A C atom (in C2H6N; bonded to 3 H and N; one of 2 alike) of the adsorbed product of the step SiMe3(NMe2) → SiMe3* + NMe2* on adsorbate-free Ru(0001) (areal coverage of 0.99 per square nanometer) was studied in PBEsol ΔSCF on r2SCAN+rVV10 geometries (remark: not checked against measurements; the product may have lower forms), where its C 1s BE shift from C attached to 3 H and one N in TMSDMA vapor, after addition of the adsorbate-free substrate's work function equals -0.93 eV.
Within r2SCAN+rVV10, the reaction H* + H* → H2(g) (recombinative desorption) at neighbouring atoms of two dimers in one row (Si-H and Si-H) on hydrogen-passivated silicon (001) 2×1 surface with one buried Sn atom just under the reaction site (2.36 nm² supercell) (remark: this method missed its lab check on barriers) is found to have an activation energy E<sub>a</sub> of 2.31 eV, a reverse barrier height with respect to the products in their adsorbed state of 0.02 eV and an effective energy barrier including the desorption step (largest climb from any state to any later state) of 2.32 eV.
Within ωB97M-V//ωB97X-D3(BJ), the gas-phase dissociation GeF4(py)⁺ (in loosely held pieces) → GeF4⁺ + pyridine (py: pyridine) (remark: not checked against measurements) is found to have a fragmentation energy at 0 K of 5.72 eV.
Within r2SCAN ΔSCF on r2SCAN+rVV10 geometries, a surface Al atom (bonded to 6 O; 3.5 Å below the adsorbate-free surface's top heavy atom) beside intact adsorbed CH2 on amorphous Al<sub>2</sub>O<sub>3</sub> with 7.2 OH groups/nm² (areal coverage of 0.90 per square nanometer) (remark: one small patch, and a learned potential made the glass; the surface is metastable, as it has a lower form; at best metastable, as a reacted form is lower; a bond of the surface opens) is found to have an aluminum 2p3/2 core-electron binding energy shift (ΔCEBE) from the same level in the substrate of -0.02 eV, an Al 2p3/2 initial-state shift vs. the substrate line of -0.11 eV and an Al 2p3/2 core-level shift from the substrate line (final-state part only) of 0.09 eV.
gaseous AlH(NHtBu) (name: (tert-butylamido)hydridoaluminium) was studied in ωB97M-V without VV10//ωB97X-D3(BJ) (remark: not checked against measurements), where its static electronic polarizability (α<sub>xx</sub> + α<sub>yy</sub> + α<sub>zz</sub>)/3 equals 14.6 Å^3.
Within DFT (r2SCAN), Chevrel-phase NaMo<sub>6</sub>Se<sub>8</sub> (r2SCAN-relaxed structure) is found to have a ballistic conductance per unit area across the (0001) plane of 0.130 ×10¹⁵ S/m², a ballistic conductance per unit area across the (10-10) plane of 0.176 ×10¹⁵ S/m², a ballistic conductance per unit area across the (11-20) plane of 0.170 ×10¹⁵ S/m² and a ballistic conductance per unit area across the (10-11) plane of 0.151 ×10¹⁵ S/m².
Within r2SCAN-D4//ωB97X-D3(BJ), dissociative electron ionisation of an isolated ReO<sub>2</sub>(OH) molecule into ReO<sub>2</sub>⁺, neutral OH and 2 outgoing electrons (remark: not checked against measurements; a ground state's spin is unsure) is found to have an E<sub>th</sub> (thermochemical, 0 K) of 14.35 eV.
Within ωB97M-V/C-PCM//B3LYP-D4, Si-F hydrolysis (aq., NH<sub>3</sub>-assisted, Si(SiH<sub>3</sub>)<sub>3</sub>-F cluster for post-halogen-etch Si) (3 additional explicit water molecules, 1 M etchant, associative mechanism) (remark: this method missed its lab check) is found to have a Gibbs free energy barrier at 25 °C (largest rise from the reactants or any preceding minimum) of 37.1 kJ mol⁻¹ and a common logarithm of the transition-state theory (TST) rate per bond per second in 1 molar etchant at 25 °C of 6.3.
thermal ALD of Ir on Ir(111) from IrCl3, then N2H4 (doses: 10 Pa for 2 s then 100 Pa for 10 s, with 5 s purges) was studied in a mean-field microkinetic model on r2SCAN+rVV10//rev-vdW-DF2 (worse than guessing on published processes) (remark: this model missed its lab check; unlimited, CVD-like growth from an endless supply of gas), where its net Ir loading per cycle at T = 300 °C equals 4.3 atoms/nm² and its net Ir loading per cycle at T = 400 °C equals 93 atoms/nm².
Within RPBE//r2SCAN+rVV10, initially bare (10-10)-oriented AlN after a surface uptake of 4.3 × 10¹⁴ HF/cm² (0.93 nm² supercell) is found to have a vacuum-level shift ΔE<sub>vac</sub> from the unmodified surface, with the slab-interior potential as reference of 1.55 eV.
Within DFT-PBEsol, perovskite-phase SrTiO<sub>3</sub> (film orientation: (110), biaxial strain: -0.5%, space group: P1, axes: pseudocubic with a ≤ b, single domain, temperature: 0 K, fixed strain) (remark: the same calculation in r2SCAN+rVV10 missed its lab check; functionals disagree on whether it's polar; seems to include a switch that may be irreversible; the cell is polar, so this may be a frozen ferroelectric's response; its symmetry isn't settled; r2SCAN+rVV10 missed a lab check of how strain shifts anatase's soft mode; omits the quantum motion that keeps real SrTiO3 non-polar) is found to have a through-thickness polarization induced by a 1 MV/cm field (polarity with the stronger response) of 29.99 μC/cm2 and a stored energy density U (E = 1 MV/cm, out of plane, softer polarity) of 8.32 J/cm³.
Within HSE06 on r2SCAN geometries, a Ga atom (bonded to 4 O; 3.06 Å from the defect) at interstitial H (charge -1; as a hydroxyl; nearest metals Ga at 2.4 Å, In at 2.5 Å, In at 2.6 Å, In at 2.8 Å and Ga at 3.0 Å) in amorphous InGaZnO4 of low density (4.75 g/cm³) (remark: such values missed their lab check; a learned potential made the glass; it may ionize in a larger cell; metals trap two of the electrons, and in HSE06 such forms are almost never as stable as charge +1) is found to have a NQCC C_Q for Ga-71 of 17.6 MHz.
Ag1 Ca2 Si3 (Fmmm) (structure optimized with r2SCAN, axes chosen so that c > b > a) was studied in LAK + Boltzmann transport with a constant mean free path (remark: not checked against measurements), where its [ρ(B) − ρ(0)]/ρ(0) (orbital, B ⊥ J, mean of three axes, Bλ = 100 T nm) equals 0.71 %, its [ρ(B) − ρ(0)]/ρ(0) (orbital, B ⊥ J, mean of three axes, Bλ = 1000 T nm) equals 36 %, its orbital magnetoresistance with field parallel to current (average of three axes, B times mean free path = 100 T nm) equals 0.16 % and its orbital magnetoresistance with field parallel to current (average of three axes, B times mean free path = 1000 T nm) equals 2.6 %.
Within ωB97M-V//ωB97X-D3(BJ), gaseous SiF4(thf) (name: tetrafluoro(tetrahydrofuran)silicon) (remark: not checked against measurements; the ion is at best metastable; a dipole-bound anion wouldn't show in this basis) is found to have an adiabatic electron affinity for forming the anion as weakly bound fragments of -0.30 eV.
The etch step (*N)2(*NH)SiF + HCl(g) → (*N)2SiClF···*NH2 (HCl adding across the Si-N back bond (to *NH)) on OH/NH-terminated β-Si<sub>3</sub>N<sub>4</sub>(0001) (6.0 OH/nm², 6.0 NH/nm²) (cell area 1.50 nm²) was studied in RPBE//r2SCAN+rVV10 (remark: not checked against measurements; the surface is metastable, as it has a lower form), where its adsorption energy of the pre-reaction complex (negative if exothermic) equals 0.09 eV and its ΔE (separated reactants → product) equals 1.45 eV.
Within HSE06-D3(BJ)//r2SCAN+rVV10, the etch step (*Ge)3GeH + HF(g) + H2O(g) → (*Ge)3GeF + H2(g) + H2O(g) (HF replacing H, with H2O as the proton's relay) on Ge(111) surface with each topmost Ge atom bonded to one H atom (cell area 1.25 nm²) (remark: r2SCAN+rVV10 missed its lab check on barriers) is found to have a barrier height ΔE‡ above the adsorbed pre-reaction complex of 1.59 eV, a ΔE<sub>TS</sub> vs. isolated reactants of 0.95 eV and an energy barrier for the back reaction from the adsorbed product complex of 1.54 eV.
the gas-phase dissociative ionization e⁻ + MoCp2Cl2 → MoCpCl2 + Cp⁺ + 2 e⁻ was studied in B2GP-PLYP-D3(BJ)//ωB97X-D3(BJ) (remark: not checked against measurements), where its E<sub>th</sub> (thermochemical, 0 K) equals 11.32 eV.
An In atom (neighbours O at 2.09, 2.12, 2.17, 2.22 and 2.31 Å; nearest metal Ga at 3.18 Å; 4.7 Å from the defect) at an O vacancy (charge +1; the missing O was bonded to 3 Ga; nearest metals Ga at 2.0 Å, Ga at 2.1 Å, Ga at 2.4 Å, Ga at 2.8 Å and Ga at 3.3 Å) in indium gallium oxide (amorphous, 1 In per 2 Ga) was studied in DFT (r2SCAN) (remark: not checked against measurements; a learned potential made the glass; this method's Ga and In couplings were 30 to 70% too small in two measured radicals; the isotropic part lacks core polarization; this form is never the stable one in HSE06), where its isotropic hyperfine interaction with the indium-115 nucleus equals 137 MHz, its weakest principal hyperfine coupling to the indium-115 nucleus equals 136 MHz, its second-strongest principal hyperfine coupling to the indium-115 nucleus equals 136 MHz and its ¹¹⁵In hyperfine coupling tensor principal component (largest in magnitude) equals 141 MHz.
Within harmonic transition-state theory on RPBE//rev-vdW-DF2, scission of SiHI* into SiH* and I* on the (100) face of the δ phase of Ni<sub>2</sub>Si terminated by Ni (axes b < a < c) is found to have a log10(k<sub>f</sub>/s⁻¹) at 200 °C of 8.2, a log10(k<sub>f</sub>/s⁻¹) at 300 °C of 8.9, a log10(k<sub>f</sub>/s⁻¹) at 400 °C of 9.4 and a log10 k<sub>b</sub> (s⁻¹ per site, unit coverages) at 300 °C of 5.4.
Within optB88-vdW//rev-vdW-DF2, TiCl on N/Ti-terminated TiN(100) (remark: the same calculation in rev-vdW-DF2 missed its lab check) is found to have a formation energy relative to Ti(s), HCl(g) and H<sub>2</sub>(g) of -0.77 eV.
Within hybrid DFT (HSE06), a N interstitial defect (N<sub>i</sub>) in Ca1 F2 (Fm-3m) (remark: a lower state may be missing; the guest may have taken a host atom's site; the host's gap may be too narrow; this method missed its lab check) is found to have a (2−/3−) triple acceptor level above the valence band of 8.12 eV and a (2−/3−) triple acceptor level below the conduction band of 1.32 eV.
h-BN-like GaN with 25% Yb substitution on the cation sublattice, layers constrained to be planar (fully relaxed Ga<sub>36</sub>Yb<sub>12</sub>N<sub>48</sub> supercell, one special quasi-random structure) was studied in HSE06 on r2SCAN+rVV10 geometries (remark: not checked against measurements; 4f levels left out), where its E<sub>VBM</sub> − E<sub>VBM</sub>(wurtzite), aligned at the anions equals 0.79 eV and its ΔE<sub>c</sub> relative to wurtzite (anion-aligned) equals -0.10 eV.
Within hybrid DFT (HSE06), an interstitial N2 molecule in amorphous In2O3 (mean over sites beside voids, Fermi level at the conduction band minimum, against N2 gas) (remark: a learned potential made the glass; not checked against measurements; without dispersion) is found to have a defect formation energy E^f[X^q] for q = 0 of 1.47 eV.
Within B2GP-PLYP-D3(BJ)//ωB97X-D3(BJ), the gas-phase dissociative ionization e⁻ + TaCl4(OEt) → TaCl4 + OEt⁺ (rearranged) + 2 e⁻ (remark: not checked against measurements) is found to have an E<sub>th</sub> (thermochemical, 0 K) of 10.58 eV.
neodymium-doped Hf<sub>0.5</sub>Zr<sub>0.5</sub>O<sub>2</sub>, monoclinic P21/c polymorph, 12.5% cation-site substitution, 3.12% of O sites vacant as compensation (fully relaxed Hf<sub>14</sub>Zr<sub>14</sub>Nd<sub>4</sub>O<sub>62</sub> supercell, one special quasi-random structure) was studied in DFT-PBEsol (remark: not checked against measurements), where its average ion-clamped dielectric constant ε<sub>∞</sub> equals 5.02.
Within PBE0-D3(BJ)//ωB97X-D3(BJ), the gas-phase dissociative ionization e⁻ + SiMe2(OEt) → SiMe2⁺ + OEt + 2 e⁻ (remark: not checked against measurements; a structure keeps a stray imaginary mode) is found to have an E<sub>th</sub> (thermochemical, 0 K) of 11.29 eV.
Within hybrid DFT (HSE06), nitrogen incorporated in place of oxygen in an amorphous oxide of In, Ga and Zn in the atomic ratio 10:1:1 (O site with Zn–O = 1.97 Å, In–O = 2.13, 2.21 Å and Ga–O = 2.15 Å before defect formation) (remark: a learned potential made the glass; not checked against measurements, and a related check on crystals missed; one site in one model) is found to have an energy change on filling the oxygen vacancy from ½N<sub>2</sub> (charge +2 before and -1 after, Fermi level at the conduction band edge, negative if favourable) of 2.17 eV.
Within PBE0-D3(BJ), the gas-phase reaction Ta(OH)2 → Ta(OH) + OH (remark: a ground state's spin is unsure) is found to have an initial-state Ta-O bond length for the ligand that is lost of 1.864 Å, a total Wiberg-Mayer bond index to the leaving ligand of 1.07, a relaxed force constant of the bond that breaks of 469 N/m, a Bader charge of the leaving ligand in the reactant of -0.66 e and an electronic bond dissociation energy without fragment relaxation of 564 kJ mol⁻¹.
Within rev-vdW-DF2, the reaction 1/2 [CoCl2]2(g) + 6 SiHCl3(g) → CoSi(s) + 5 SiCl4(g) + 3 H2(g) (remark: this method missed its lab check, putting depositions too far uphill) is found to have a ΔE<sub>elec</sub> of reaction of -3.38 eV, a Gibbs free energy change at 200 °C for gaseous reactants and products each at 1 bar of -3.57 eV, a Gibbs free energy change at 300 °C for gaseous reactants and products each at 1 bar of -3.59 eV and a Gibbs free energy change at 400 °C for gaseous reactants and products each at 1 bar of -3.61 eV.
Within r2SCAN+rVV10, the band of the Hf-N stretch of N bonded to two C and Hf (mixed with the rock of CH3 bonded to N; the 2nd highest in wavenumber of 3 such; one mode per cell) at the reacting site after the step O-H* + Hf(NEtMe)4 → O-Hf(NEtMe)3* + HNEtMe on SiO<sub>2</sub>(101) (α-cristobalite, 4.9 single silanols/nm²) (1.6 nm² surface cell) (remark: the product may have lower forms) is found to have an average interatomic distance in the bonds that stretch of 2.038 Å, a Cartesian harmonic force constant k coupling the two atoms along their bond of 17.3 eV/Å² and a share of the assigned vibration in the band of 37 %.
Within scalar-relativistic r2SCAN, the isolated neutral Na–Pb diatomic system (lowest-lying electronic state obtained) is found to have an E(HOMO) at a distance of 0.25 Å of -2.84 eV, an E(HOMO) at a distance of 0.3 Å of -3.69 eV, an E(HOMO) at a distance of 0.35 Å of -5.57 eV, an E(HOMO) at a distance of 0.4 Å of -6.10 eV, an E(HOMO) at a distance of 0.45 Å of -6.22 eV and an E(HOMO) at a distance of 0.5 Å of -6.26 eV.
Within ωB97M-V//r2SCAN+rVV10, the reaction Y* + F* + SiCl4(g) → YCl* + SiFCl3(g) at a top Y atom (originally bonded to 8 F) on YF3(010) (1.66 nm² cell) (remark: not checked against measurements) is found to have a ligand-uptake reaction energy of -0.44 eV.